Simulation summary

M'-type TaYO4, biaxially strained by -0.8% in the (001) plane by PBEsol -> strain-induced change in total energy 1.530 meV per atom, average in-plane normal stress (+ tensile, − compressive) -2.583 GPa
Pt2TiZrSi4 (space group Pm), biaxially strained by +0.75% in the (010) plane by PET-MAD-S 1.6 (machine-learned potential) -> strain-induced change in total energy 0.795 meV per atom, average in-plane normal stress (+ tensile, − compressive) 1.155 GPa
Zn5Se2Te3 (space group R3m), biaxially strained by -3.6% in the (0001) plane by MACE-MPA-0 (machine-learned potential) -> strain-induced change in total energy 23.10 meV per atom, average in-plane normal stress (+ tensile, − compressive) -3.906 GPa
Al3Ni2Co (space group P4/mmm), biaxially strained by +1% in the (001) plane by EAM (force field) -> strain-induced change in total energy 1.446 meV per atom, average in-plane normal stress (+ tensile, − compressive) 2.016 GPa
NiTeSe (space group P3m1), uniaxially strained by +2% along [0001], zero transverse strain by PET-OMat-S (machine-learned potential) -> strain-induced change in total energy 1.589 meV per atom, tension-positive uniaxial stress 1.179 GPa
ZnMg3O4 (space group Cmmm), +1% [100] uniaxial strain by MACE-MPA-0 (machine-learned potential) -> strain-induced change in total energy 0.725 meV per atom, tension-positive uniaxial stress 2.358 GPa
La2O2Se (space group P-3m1), -3% biaxial strain in (0001), no Poisson relaxation by PBE -> strain-induced change in total energy 27.85 meV per atom, average in-plane normal stress (+ tensile, − compressive) -7.537 GPa
WTiSi4 (space group Amm2), uniaxially strained by -3.6% along [001], zero transverse strain by MACE-MPA-0 (machine-learned potential) (remark: doubtful: it relaxed to a cell whose proportions differ from the given one's by over 8%) -> strain-induced change in total energy 10.40 meV per atom, tension-positive uniaxial stress -7.197 GPa